formula & symmetry & case & functional & remark & result & experiment \\
\hline
HgZn2SeTe2 & Pm & Cd substituting for Zn (site 4 of 4), 6.25% Cd & r2SCANh & doubtful: the k-mesh, or the interpolation on it, may be too coarse & computed largest gap near E$_{F}$ 1.034 eV; computed ε(lowest unoccupied) − ε(highest occupied) 1.034 eV & - \\
In$_{3}$Ga$_{2}$P$_{2}$Sb$_{3}$ & C2 & - & PBE0 & - & computed largest gap near E$_{F}$ 1.396 eV; computed ε(lowest unoccupied) − ε(highest occupied) 1.396 eV & - \\
Cd$_{4}$Hg$_{3}$Te$_{7}$ & Cm & S$_{\mathrm{Te}}$ (site 1 of 7), 1 out of 21 & HSE06 hybrid DFT & - & computed largest gap near E$_{F}$ 0.601 eV; computed ε(lowest unoccupied) − ε(highest occupied) 0.601 eV & - \\
BaSn3O4 & P-62c & Bi substituting for Sn, 1 in 12 & RS-DDH & doubtful: a hybrid seldom loses a moment, so this one has probably kept a false state from its start & computed largest gap near E$_{F}$ 1.395 eV; computed ε(lowest unoccupied) − ε(highest occupied) 0.000 eV; net magnetic moment of the simulation cell (spin only) 0.000 Bohr magnetons; maximum spin magnetic moment on a single atom 0.000 Bohr magnetons & - \\
Si$_{2}$S$_{3}$Se & Cm & Cl$_{\mathrm{S}}$ (site 2 of 3), 1 out of 24 & GW (G₀W₀@r2SCAN) & - & computed largest gap near E$_{F}$ 2.719 eV; computed ε(lowest unoccupied) − ε(highest occupied) 1.649 eV & - \\
RbKAuBi & Ama2 & Sn$_{\mathrm{Bi}}$, 1 out of 8 & HSE06 hybrid DFT & doubtful & computed largest gap near E$_{F}$ 0.630 eV & - \\
Mg2Al4Si5O18 & Cccm & neutral Al vacancy (site 2 of 2), 58-atom cell & HSE06 hybrid DFT & - & computed largest gap near E$_{F}$ 3.369 eV; computed ε(lowest unoccupied) − ε(highest occupied) 1.329 eV; net magnetic moment of the simulation cell (spin only) 3 Bohr magnetons; maximum spin magnetic moment on a single atom 0.731 Bohr magnetons & - \\
AgInSnTe$_{4}$ & I-4 & Nb$_{\mathrm{Sn}}$, 1 out of 5 & HSE06 hybrid DFT & - & computed largest gap near E$_{F}$ 1.027 eV; computed ε(lowest unoccupied) − ε(highest occupied) 1.027 eV; net magnetic moment of the simulation cell (spin only) 1 Bohr magnetons; maximum spin magnetic moment on a single atom 0.793 Bohr magnetons & - \\
Y$_{2}$VPO$_{8}$ & I-4m2 & N$_{\mathrm{P}}$, 1 out of 4 & TM & - & computed largest gap near E$_{F}$ 2.652 eV; computed ε(lowest unoccupied) − ε(highest occupied) 2.652 eV & - \\
SnSi$_{2}$Ge$_{3}$ & Pm & O$_{\mathrm{i}}^{0}$, 24-atom simulation cell & HSE12s & - & computed largest gap near E$_{F}$ 0.521 eV; computed ε(lowest unoccupied) − ε(highest occupied) 0.521 eV & - \\
Cd$_{3}$S$_{2}$Se & Immm & - & HISS & - & computed largest gap near E$_{F}$ 1.088 eV; computed ε(lowest unoccupied) − ε(highest occupied) 1.088 eV & - \\
ζ-niobium pentoxide & - & Ga$_{\mathrm{Nb}}$, 1 out of 8 & r2SCANh & - & computed largest gap near E$_{F}$ 2.105 eV; computed ε(lowest unoccupied) − ε(highest occupied) 2.105 eV; net magnetic moment of the simulation cell (spin only) 2 Bohr magnetons; maximum spin magnetic moment on a single atom 0.830 Bohr magnetons & undoped Nb2O5 (phase not stated): band gap 3.48 eV \\